First-principles data

According to PBE0-D3(BJ), gaseous SiF3(NEtMe) has a Si-F internuclear separation (center-ligand) of 1.577 Å, a Si-N internuclear separation (center-ligand) of 1.672 Å, an IAO charge on the central Si of 1.98 e and a net Bader charge on the Si center of 3.29 e.
At the ωB97X-D3(BJ) level, the reactant complex (RC) for the ligand-exchange reaction AlF3 + Si2H6 → AlHF2 + SiH3SiH2F in the gas phase (spin multiplicity 1) shows a Si–F distance (bond formed in the reaction) of 3.09 Å and a Mayer bond order of the Si–F bond formed in the reaction of 0.00.
According to ωB97X-D3(BJ), the RuF5 + SiH2Cl2 → RuClF4 + SiH2ClF TS (ligand exchange, gas phase) (quartet path) has a bond-forming Si···F distance of 1.84 Å and a MBO of the forming Si–F bond of 0.56.
At the ωB97X-D3(BJ) level, gaseous SiF2(NHtBu)⁺ (singlet, cation of: (tert-butylamido)difluorosilicon) shows a centre-to-ligand Si–F distance of 1.543 Å, a d(Si–N) of 1.614 Å, a fluorine–silicon–fluorine angle of 113 °, a smallest F–Si–N valence angle of 120 ° and a maximum F-Si-N angle of 127 °.
At the ωB97X-D3(BJ) level, the entrance-channel complex of the gas-phase MoOF4 + c-(CH2SiH2CH2SiH2) → MoO(CH2SiH2CH2SiH2F)F3 reaction (singlet; second reactant: a molecular model of a carbosilane ring of two Si; surface modeled: a low-k organosilicate) shows a Si–F distance (bond formed in the reaction) of 3.09 Å and a Mayer bond order of the Si–F bond formed in the reaction of 0.00.
According to r²SCAN, the Si-F pair (Si on Al's site and F off-centre on a vacant Al site) in aluminum (Al) (Fm-3m) (supercell, N_sites = 108) has a Si–F distance in the lowest-energy configuration found of 3.23 Å.
At the ωB97X-D3(BJ) level, gaseous SiF(NMe2)2 (name: bis(dimethylamido)fluorosilicon) shows a d(Si–F) of 1.623 Å, a smallest silicon–nitrogen internuclear separation (central atom to ligand) of 1.710 Å, a maximum Si–N distance (central atom to ligand) of 1.717 Å, a smallest F–Si–N valence angle of 104 °, a maximum F-Si-N angle of 114 ° and a nitrogen–silicon–nitrogen angle of 109 °.
According to B3LYP-D4/C-PCM, the third transition state in the aqueous cleavage of the Si-F bond of Si(OSiH3)3-F (a cluster model of fluorinated SiO2) by water (3 further explicit waters, in pure water, associative path; at this point: H transfer) has a Si–F_LG distance (LG: leaving group) of 1.711 Å and an imaginary-mode frequency ν_i (magnitude) of 463 cm-1.
According to ωB97X-D3(BJ), the reactant complex (RC) for the ligand-exchange reaction TaF5 + SiH2Cl2 → TaHF4 + SiHCl2F in the gas phase (spin multiplicity 1) has a Si–F distance (bond formed in the reaction) of 2.79 Å and a Mayer bond order of the Si–F bond formed in the reaction of 0.04.
At the ωB97X-D3(BJ) level, the TS for the gas-phase reaction of MoF6 with cyclo[NHSiH2NHSiH2] to give Mo(NHSiH2NHSiH2F)F5 (singlet path; second reactant: a molecular model of a silazane ring of two Si; surface modeled: silicon nitride) shows a bond-forming Si···F distance of 2.00 Å and a MBO of the forming Si–F bond of 0.39.
According to ωB97X-D3(BJ), the protolytic elimination of HF from SiF4 + HI to form SiF3I in the gas phase has a d(Si-F) for the reacting bond of reactant 1 of 1.57 Å, a Mayer bond order of the reacting Si-F bond in the first reactant of 1.20, a q(Si) (Hirshfeld, reactant 1) of 0.69 e, a H–I interatomic distance for the bond undergoing reaction in the second reactant of 1.61 Å and a MBO(H–I) for the reacting bond in the second reactant of 0.99.
At the ωB97X-D3(BJ) level, gaseous SiF(OSiH3) (name: fluoro(siloxo)silicon) shows a centre-to-ligand Si–F distance of 1.625 Å, a centre-to-ligand Si–O distance of 1.632 Å and a F-Si-O angle (at the central atom) of 101 degrees.